First-principles data

At the DD-PBE0 on HSE06 geometries level, the scandium-copper pair (Sc_{Hf}–Cu_{i}) in monoclinic hafnium dioxide (charge +1, spin 1/2, about C1 symmetry, nucleus: Cu with 4 O at 1.90 to 1.93 Å, 1 Sc at 2.51 Å and 1 Hf at 2.59 Å, part of the defect and with the most spin) shows a Voronoi spin population of the atom of 0.633 electrons.
At the r²SCAN on HSE06 geometries level, Se on Si's site next to Te on Si's site in diamond cubic Si (space group Fd-3m) (charge +1, spin 1/2, about C3v symmetry, nucleus: Te with 3 Si at 2.57 Å, part of the defect, 4.08 Å from the atom with the most spin) (remark: probably depends on the cell's size; sensitive to the k-mesh) shows a Voronoi spin population of the atom of 0.010 electrons.
According to r²SCAN on HSE06 geometries, manganese on the gallium site in zinc-blende gallium(III) arsenide (charge -1, spin 5/2, about Td symmetry, nucleus: Ga with 4 As at 2.44 to 2.46 Å, 8.03 Å from the atom with the most spin, mean of 12 alike) has a Voronoi spin population of the atom of 0.002 electrons.
According to PBEsol on HSE06 geometries, ruthenium on the aluminum site in sapphire (aluminium oxide) (charge +2, spin 3/2, about C3 symmetry, nucleus: Ru with 6 O at 1.89 to 1.96 Å, part of the defect and with the most spin) has a Voronoi spin population of the atom of 1.855 electrons.
According to HSE06, Al on Si's site next to Al on Si's site in HfSiO4 (space group I41/amd) (charge -1, spin 1/2, about Cs symmetry, nucleus: Hf with 8 O at 2.09 to 2.33 Å, 2.33 Å from the atom with the most spin) (remark: this charge is never the stable one) has a Voronoi spin population of the atom of -0.009 electrons, a p-orbital spin population in the atom's PAW sphere of -0.001 electrons and a d-projected spin magnetization within the atom's PAW sphere of -0.009 electrons.
At the HSE06 level, molybdenum on the silicon site in 4H-carborundum (space group P63mc, #186) (4H polytype, charge -1, spin 3/2, on the quasi-cubic site of Si, about Cs symmetry, nucleus: Si with 4 C at 1.84 to 1.90 Å, 3.09 Å from the atom with the most spin, mean of 2 alike) shows a Voronoi spin population of the atom of 0.063 electrons, a l = 0 projected spin population in the atom's PAW sphere of 0.007 electrons, a p-orbital spin population in the atom's PAW sphere of 0.010 electrons and a d-projected spin magnetization within the atom's PAW sphere of 0.011 electrons.
According to r²SCAN on HSE06 geometries, technetium on the titanium site in rutile titania (charge -2, spin 3/2, about Cs symmetry, nucleus: Tc with 6 O at 1.97 to 2.06 Å, part of the defect and with the most spin) (remark: this charge is never the stable one) has a Voronoi spin population of the atom of 1.676 electrons.
At the r²SCAN on HSE06 geometries level, N on O's site next to Nb on Zr's site in monoclinic ZrO2 (space group P21/c) (charge -1, spin 1/2, on the O site with 4 Zr at a mean 2.21 Å, about C1 symmetry, nucleus: Zr with 7 O at 2.05 to 2.28 Å, 3.43 Å from the atom with the most spin) shows a Voronoi spin population of the atom of 0.008 electrons.
At the DD-PBE0 on HSE06 geometries level, the phosphorus-silicon pair (P_{In}–Si_{In}) in ZB indium(III) phosphide (charge +2, spin 1/2, about Cs symmetry, nucleus: P with 1 P at 2.25 Å and 3 In at 2.63 to 2.66 Å, 4.29 Å from the atom with the most spin) shows a Voronoi spin population of the atom of 0.075 electrons.
According to HSE06, the fluorine-vacancy pair (F_{O}–Vac_{Y}) in bixbyite yttrium(III) oxide (charge -1, spin 1/2, on the Y site with 6 O at a mean 2.28 Å, about C1 symmetry, nucleus: Y with 6 O at 2.21 to 2.37 Å, 2.28 Å from the atom with the most spin) (remark: this charge is never the stable one) has a Voronoi spin population of the atom of -0.009 electrons, a l = 0 projected spin population in the atom's PAW sphere of -0.002 electrons, a p-orbital spin population in the atom's PAW sphere of -0.005 electrons, a d-projected spin magnetization within the atom's PAW sphere of -0.011 electrons and a f-orbital spin population in the atom's PAW sphere of 0.001 electrons.
At the HSE06 level, nickel on the titanium site in tetragonal strontium titanium oxide (space group I4/mcm, #140) (charge -1, spin 1/2, about C1 symmetry, nucleus: Ni with 6 O at 1.90 to 2.06 Å, part of the defect and with the most spin) (remark: some of the distortion may be the host's own) shows a Voronoi spin population of the atom of 0.944 electrons, a l = 0 projected spin population in the atom's PAW sphere of 0.006 electrons, a p-orbital spin population in the atom's PAW sphere of 0.002 electrons and a d-projected spin magnetization within the atom's PAW sphere of 0.929 electrons.
According to r²SCAN on HSE06 geometries, vanadium on the germanium site in rutile germanium oxide (charge -1, spin 1, about D2h symmetry, nucleus: V with 6 O at 1.97 Å, part of the defect and with the most spin) has a Voronoi spin population of the atom of 1.792 electrons.
At the DD-PBE0 on HSE06 geometries level, Hf on Si's site next to Mg on Si's site in β-Si3N4 (space group P63/m) (charge -1, spin 1/2, about Cs symmetry, nucleus: Si with 4 N at 1.73 to 1.75 Å, 3.23 Å from the atom with the most spin, mean of 2 alike) shows a Voronoi spin population of the atom of -0.001 electrons.
According to PBEsol on HSE06 geometries, Bi on Ge's site next to S on Ge's site in diamond-cubic Ge (space group Fd-3m) (at the measured lattice, charge 0, spin 1/2, about Cs symmetry, nucleus: Ge with 4 Ge at 2.45 Å, 6.22 Å from the atom with the most spin) (remark: this charge is never the stable one; sensitive to the k-mesh) has a Voronoi spin population of the atom of 0.008 electrons.
At the PBEsol on HSE06 geometries level, Au on Al's site in wurtzite AlN (space group P63mc) (charge 0, spin 1, about C1 symmetry, nucleus: Au with 4 N at 2.11 to 2.18 Å, part of the defect and with the most spin) shows a Voronoi spin population of the atom of 0.600 electrons.
According to PBEsol on HSE06 geometries, the germanium-vacancy pair (Ge_{La}–Vac_{La}) in hexagonal lanthanum(III) oxide (space group P-3m1, #164) (charge -1, spin 1/2, about C1 symmetry, nucleus: La with 7 O at 2.34 to 2.71 Å, 2.71 Å from the atom with the most spin) (remark: this charge is never the stable one) has a Voronoi spin population of the atom of -0.006 electrons.
According to r²SCAN on HSE06 geometries, the beryllium-tin pair (Be_{C}–Sn_{C}) in diamond (carbon) (charge +1, spin 1/2, about Cs symmetry, nucleus: C with 4 C at 1.52 to 1.55 Å, 2.37 Å from the atom with the most spin, mean of 4 alike) has a Voronoi spin population of the atom of 0.019 electrons.
According to r²SCAN on HSE06 geometries, Al on Hf's site next to interstitial H in HfZrO4 (space group Pc) (polar orthorhombic phase, Hf and Zr in alternate (001) planes, charge -1, spin 1/2, about C1 symmetry, nucleus: Zr with 7 O at 2.06 to 2.48 Å, with the most spin) (remark: this charge is never the stable one) has a Voronoi spin population of the atom of 0.442 electrons.
At the HSE06 level, silver on the gallium site in alpha-gallium(III) nitride (charge -1, spin 1/2, about C3v symmetry, nucleus: Ag with 4 N at 2.14 to 2.20 Å, part of the defect, 2.14 Å from the atom with the most spin) shows a Voronoi spin population of the atom of 0.323 electrons, a l = 0 projected spin population in the atom's PAW sphere of -0.005 electrons, a p-orbital spin population in the atom's PAW sphere of 0.012 electrons, a d-projected spin magnetization within the atom's PAW sphere of 0.291 electrons and a f-orbital spin population in the atom's PAW sphere of 0.001 electrons.
At the r²SCAN on HSE06 geometries level, the nitrogen-lithium pair (N_{O}–Li_{i}) in alpha-quartz silicon dioxide (charge -1, spin 1/2, about C1 symmetry, nucleus: Si with 4 O at 1.60 to 1.62 Å, 3.14 Å from the atom with the most spin) (remark: this charge is never the stable one) shows a Voronoi spin population of the atom of 0.007 electrons.
At the DD-PBE0 on HSE06 geometries level, the lanthanum-lanthanum pair (La_{Zr}–La_{Zr}) in zirconium orthosilicate (ZrSiO4) (space group I41/amd, #141) (charge +2, spin 2, about C2 symmetry, nucleus: Si with 4 O at 1.60 to 1.65 Å, 1.65 Å from the atom with the most spin, mean of 2 alike) (remark: the defect's images may have set the spin's place) shows a Voronoi spin population of the atom of -0.010 electrons.
At the PBEsol on HSE06 geometries level, Al on Sn's site next to F on O's site in rutile SnO2 (space group P42/mnm) (charge +1, spin 1/2, about Cs symmetry, nucleus: Sn with 6 O at 2.05 to 2.11 Å, 4.62 Å from the atom with the most spin, mean of 2 alike) shows a Voronoi spin population of the atom of -0.001 electrons.
According to HSE06, vanadium on the magnesium site in B1 magnesia (charge +1, spin 1, about D4h symmetry, nucleus: V with 6 O at 2.02 to 2.08 Å, part of the defect and with the most spin) has a Voronoi spin population of the atom of 1.850 electrons, a l = 0 projected spin population in the atom's PAW sphere of 0.011 electrons, a p-orbital spin population in the atom's PAW sphere of 0.014 electrons and a d-projected spin magnetization within the atom's PAW sphere of 1.814 electrons.